Relaxed structures from a DFT study of these cases, among others:
- the reaction SnH2* + F* + H2(g) → SnH3* + HF(g) at a top Sn atom (originally bonded to 6 F) on SnF4(001)
- the reaction SnH3* + F* → Sn vacancy + SnH3F(g) at a top Sn atom (originally bonded to 6 F) on SnF4(001)
- the reaction Sn* + 4 F* → Sn vacancy + SnF4(g) at a top Sn atom (originally bonded to 6 F) on SnF4(001)
- the reaction Sn* + 4 F* + 3 H2(g) → Sn vacancy + SnH3F(g) + 3 HF(g) at a top Sn atom (originally bonded to 6 F) on SnF4(001)
- the etch reaction SnF4(s) + 3 H2(g) → SnH3F(g) + 3 HF(g) of bulk SnF4 (I4/mmm)
- the reaction SnH2* + F* + SiH4(g) → SnH3* + SiH3F(g) at a top Sn atom (originally bonded to 6 F) on SnF4(001)
- the reaction Sn* + 4 F* + 3 SiH4(g) → Sn vacancy + SnH3F(g) + 3 SiH3F(g) at a top Sn atom (originally bonded to 6 F) on SnF4(001)
- a top Sn atom (originally bonded to 6 F) carrying 2 H (the surface has 2 F fewer) on SnF4(001)

They can include metastable forms and reference structures, such as a clean host or a free molecule. Learned potentials proposed many of the starting structures, and made any amorphous part.

A slab (F117H3Sn30), relaxed in r2SCAN+rVV10 with the first 40 atoms held:
150
Lattice="12.8433 0 0 0.0001 12.8432 0 0 0 30" pbc="T T F"
F 6.421 -0.001 6
F 2.568 1.284 6
F 11.558 2.568 6
F 7.705 3.852 6
F 3.853 5.136 6
F 0 6.421 6
F 8.99 7.705 6
F 5.137 8.99 6
F 1.284 10.274 6
F 10.274 11.558 6
Sn 6.421 -0.001 7.871
F 4.495 0.642 7.851
F 10.916 0.641 7.852
Sn 2.568 1.284 7.872
F 0.641 1.926 7.852
F 7.064 1.926 7.851
Sn 11.558 2.568 7.872
F 3.21 3.21 7.852
F 9.632 3.211 7.852
Sn 7.705 3.852 7.872
F 5.779 4.495 7.852
F 12.201 4.494 7.852
Sn 3.852 5.137 7.872
F 1.926 5.779 7.852
F 8.348 5.779 7.852
Sn -0.001 6.421 7.871
F 4.495 7.063 7.851
F 10.916 7.063 7.852
Sn 8.99 7.705 7.872
F 0.642 8.347 7.852
F 7.063 8.348 7.852
Sn 5.137 8.989 7.872
F 3.21 9.632 7.852
F 9.633 9.632 7.852
Sn 1.284 10.274 7.872
F 5.779 10.916 7.852
F 12.201 10.916 7.852
Sn 10.274 11.558 7.872
F 1.927 12.2 7.852
F 8.348 12.2 7.852
F 6.419 0 9.759
F 2.578 1.278 9.762
F 8.98 1.289 9.813
F 5.14 2.566 9.812
F 11.551 2.566 9.761
F 1.29 3.846 9.816
F 7.702 3.845 9.762
F 3.86 5.133 9.761
F 10.267 5.135 9.815
F 0 6.422 9.76
F 6.423 6.417 9.823
F 2.579 7.712 9.815
F 8.986 7.711 9.761
F 5.142 8.996 9.762
F 11.555 8.996 9.815
F 1.289 10.274 9.761
F 7.701 10.277 9.813
F 3.855 11.556 9.809
F 10.263 11.564 9.762
F -0.001 12.841 9.821
Sn 12.842 0.002 11.712
F 4.543 0.623 11.719
F 10.905 0.633 11.703
Sn 8.995 1.292 11.702
F 0.621 1.931 11.685
F 7.044 1.885 11.733
Sn 5.128 2.575 11.701
F 3.213 3.211 11.699
F 9.631 3.212 11.711
Sn 1.28 3.85 11.706
F 5.798 4.482 11.717
F 12.199 4.496 11.689
Sn 10.278 5.143 11.705
F 1.935 5.774 11.688
F 8.353 5.787 11.703
Sn 6.424 6.42 11.713
F 4.499 7.057 11.702
F 10.915 7.07 11.693
Sn 2.57 7.699 11.706
F 0.647 8.348 11.692
F 7.062 8.353 11.71
Sn 11.564 8.992 11.705
F 3.226 9.628 11.715
F 9.635 9.649 11.708
Sn 7.71 10.27 11.702
F 12.196 10.919 11.698
F 5.789 10.96 11.73
Sn 3.842 11.553 11.698
F 1.924 12.189 11.702
F 8.295 12.221 11.722
F 2.497 1.301 13.582
F 8.928 1.252 13.592
F 5.156 2.486 13.595
F 11.569 2.552 13.642
F 1.278 3.877 13.591
F 3.891 5.098 13.633
F 10.291 5.151 13.592
F 0.014 6.422 13.634
F 6.438 6.421 13.598
F 2.575 7.691 13.592
F 9.002 7.757 13.645
F 11.563 8.992 13.592
F 1.303 10.253 13.634
F 7.669 10.343 13.592
F 3.908 11.607 13.592
F 12.815 12.822 13.595
F 7.745 3.851 13.656
F 5.144 8.983 13.653
F 10.236 11.57 13.674
H 6.359 0.027 13.884
H 4.357 0.673 15.467
Sn 2.688 1.228 15.494
F 0.716 1.897 15.511
Sn 11.65 2.547 15.535
F 3.197 3.223 15.542
F 12.244 4.487 15.54
Sn 3.886 5.105 15.529
F 1.964 5.789 15.546
F 8.389 5.806 15.51
Sn 0.029 6.41 15.526
F 4.512 7.028 15.504
F 10.943 7.069 15.544
Sn 9.018 7.724 15.538
F 0.653 8.336 15.541
Sn 5.136 8.949 15.549
Sn 1.28 10.263 15.529
F 12.189 10.886 15.531
F 1.884 12.176 15.528
Sn 6.371 0.022 15.55
F 10.931 0.648 15.562
F 9.713 3.226 15.564
Sn 7.783 3.875 15.552
F 5.824 4.475 15.553
F 7.078 8.329 15.566
F 3.212 9.618 15.55
F 9.627 9.651 15.578
F 5.774 10.835 15.647
Sn 10.276 11.576 15.567
F 7.148 1.988 15.652
F 8.359 12.199 15.687
H 6.181 0.086 17.211
F 2.532 1.276 17.384
F 11.643 2.554 17.407
F 7.802 3.972 17.425
F 3.904 5.133 17.402
F 0.019 6.41 17.398
F 9.022 7.702 17.41
F 5.097 8.864 17.423
F 1.278 10.248 17.402
F 10.35 11.557 17.441
